Simulation summary

single manganese adatom on molybdenum (110) subjected to 3% in-plane biaxial compression
functional: RPBE
remark: not checked against measurements
minimum activation energy for surface diffusion by hopping: 0.250 eV

a single Cr adatom on Ru(0001)
functional: RPBE
remark: the same calculation in r2SCAN+rVV10 missed its lab check on barriers; functionals disagree on its spin
minimum activation energy for surface diffusion by hopping: 0.207 eV

individual O atom on the (211) surface of W
functional: RPBE
remark: the same calculation in r2SCAN+rVV10 missed its lab check on barriers
minimum activation energy for surface diffusion by hopping: 0.802 eV
adatom migration barrier for hopping in the second most favourable direction: 1.732 eV

a single Pd adatom on Pt(100)
functional: PBEsol
remark: the same calculation in r2SCAN+rVV10 missed its lab check on barriers
minimum activation energy for surface diffusion by hopping: 0.922 eV
adatom–surface atom exchange barrier, E$_{ex}$: 0.774 eV